Computed values

MgZn3Se4 (space group P-43m), Si-on-Se substitution, ordered alloy / r2SCAN with HSE06 band edges / zero-phonon line (ZPL) for hole capture at q = -1 1.35 eV / Franck-Condon shift dFC for capture of a hole by a center of charge -1 0.37 eV / mean energy of the phonons coupled to hole capture by a centre of charge -1 25 meV / lower limit on the Huang–Rhys factor for hole capture by a center of charge -1 14.6 / classical NMP hole-capture barrier (initial charge state -1) 0.67 eV / 300 K emission peak width (FWHM) for capture of a VBM hole by the -1 charge state 0.34 eV
InAl3P4 (space group P-43m), Sr-on-Al substitution, ordered alloy / r2SCAN with HSE06 band edges (remark: this method missed its lab check on levels) / zero-phonon line (ZPL) for electron capture at q = 0 1.65 eV / Franck–Condon relaxation energy on electron trapping by the 0 charge state 0.30 eV / average phonon energy ⟨ħω⟩ for electron trapping at a defect of charge 0 26 meV / classical NMP barrier (e⁻ capture, initial charge state 0) 1.54 eV / PL FWHM (300 K, electron capture, initial charge 0) 0.30 eV
rhombohedral yttrium oxyfluoride, Br-on-F substitution / r2SCAN with HSE06 band edges + a polaron self-interaction correction (remark: a charge may not be stable) / zero-phonon line (ZPL) for electron capture at q = +1 5.32 eV / Franck–Condon relaxation energy on electron trapping by the +1 charge state 1.49 eV / average phonon energy ⟨ħω⟩ for electron trapping at a defect of charge +1 42 meV / lower bound on the Huang–Rhys factor S for electron capture in charge state +1 35.5 / classical NMP barrier (e⁻ capture, initial charge state +1) 2.47 eV / PL FWHM (300 K, electron capture, initial charge +1) 0.72 eV
MgZnSe2 (space group P-4m2), Zr on Zn's site, an ordered alloy / DD-RSH-CAM / zero-phonon line (ZPL) for hole capture at q = +1 1.90 eV / Franck-Condon shift dFC for capture of a hole by a center of charge +1 0.41 eV / mean energy of the phonons coupled to hole capture by a centre of charge +1 30 meV / lower limit on the Huang–Rhys factor for hole capture by a center of charge +1 13.9 / classical NMP hole-capture barrier (initial charge state +1) 1.36 eV / peak photon energy emitted if hole capture by the +1 charge state is radiative 1.49 eV
Zn4SeS3 (space group P-43m), Mn in an interstitial position, ordered alloy / r2SCAN with HSE06 band edges (remark: a lower state may be missing) / zero-phonon line (ZPL) for hole capture at q = +1 1.96 eV / Franck-Condon shift dFC for capture of a hole by a center of charge +1 0.91 eV / mean energy of the phonons coupled to hole capture by a centre of charge +1 24 meV / lower limit on the Huang–Rhys factor for hole capture by a center of charge +1 38.4 / classical NMP hole-capture barrier (initial charge state +1) 0.31 eV / 300 K emission peak width (FWHM) for capture of a VBM hole by the +1 charge state 0.53 eV
hexagonal cadmium selenide, vanadium-on-Cd substitution / HSE06 (remark: this method missed its lab check on levels) / zero-phonon line (ZPL) for hole capture at q = 0 1.26 eV / Franck-Condon shift dFC for capture of a hole by a center of charge 0 0.42 eV / mean energy of the phonons coupled to hole capture by a centre of charge 0 21 meV / lower limit on the Huang–Rhys factor for hole capture by a center of charge 0 19.7 / classical NMP hole-capture barrier (initial charge state 0) 0.43 eV / peak photon energy emitted if hole capture by the 0 charge state is radiative 0.85 eV
Ge4Se3S (space group P-1), Ru in an interstitial position, ordered alloy / HSE06 (remark: a lower state may be missing; a charge may not be stable; this method missed its lab check on levels) / zero-phonon line (ZPL) for electron capture at q = +1 0.81 eV / Franck–Condon relaxation energy on electron trapping by the +1 charge state 0.28 eV / average phonon energy ⟨ħω⟩ for electron trapping at a defect of charge +1 22 meV / lower bound on the Huang–Rhys factor S for electron capture in charge state +1 12.8 / classical NMP barrier (e⁻ capture, initial charge state +1) 0.26 eV / vertical emission energy for radiative electron capture by the +1 state 0.54 eV
MgZnO2 (space group Pmc21), Fe on Mg's site, an ordered alloy / DD-RSH-CAM (remark: this method missed its lab check on levels) / zero-phonon line (ZPL) for hole capture at q = 0 4.65 eV / Franck-Condon shift dFC for capture of a hole by a center of charge 0 1.30 eV / mean energy of the phonons coupled to hole capture by a centre of charge 0 70 meV / lower limit on the Huang–Rhys factor for hole capture by a center of charge 0 18.6 / classical NMP hole-capture barrier (initial charge state 0) 2.15 eV / peak photon energy emitted if hole capture by the 0 charge state is radiative 3.35 eV
GaAl7N8 (space group Cm), Pt in an interstitial position, ordered alloy / r2SCAN with HSE06 band edges (remark: a lower state may be missing; not converged with the cell's size) / zero-phonon line (ZPL) for electron capture at q = +1 3.26 eV / Franck–Condon relaxation energy on electron trapping by the +1 charge state 1.04 eV / PL FWHM (300 K, electron capture, initial charge +1) 0.65 eV
LiNbO3-type lithium tantalate, Ru in an interstitial position / DD-RSH-CAM (remark: a lower state may be missing; this method missed its lab check on levels) / zero-phonon line (ZPL) for electron capture at q = +4 3.55 eV / Franck–Condon relaxation energy on electron trapping by the +4 charge state 0.96 eV / average phonon energy ⟨ħω⟩ for electron trapping at a defect of charge +4 78 meV / lower bound on the Huang–Rhys factor S for electron capture in charge state +4 12.3 / classical NMP barrier (e⁻ capture, initial charge state +4) 1.73 eV / vertical emission energy for radiative electron capture by the +4 state 2.58 eV
MgZn7Se8 (space group F-43m), Mo in an interstitial position, ordered alloy / HSE06 (remark: a lower state may be missing; this method missed its lab check on levels) / zero-phonon line (ZPL) for hole capture at q = +1 1.43 eV / Franck-Condon shift dFC for capture of a hole by a center of charge +1 0.27 eV / mean energy of the phonons coupled to hole capture by a centre of charge +1 26 meV / lower limit on the Huang–Rhys factor for hole capture by a center of charge +1 10.6 / classical NMP hole-capture barrier (initial charge state +1) 1.22 eV / peak photon energy emitted if hole capture by the +1 charge state is radiative 1.15 eV
HfSiO4 (hafnium silicate) (space group I41/amd), Pb-on-Si substitution / r2SCAN with HSE06 band edges (remark: a charge may not be stable) / zero-phonon line (ZPL) for hole capture at q = -1 4.20 eV / Franck-Condon shift dFC for capture of a hole by a center of charge -1 1.32 eV / mean energy of the phonons coupled to hole capture by a centre of charge -1 61 meV / classical NMP hole-capture barrier (initial charge state -1) 1.57 eV / 300 K emission peak width (FWHM) for capture of a VBM hole by the -1 charge state 0.74 eV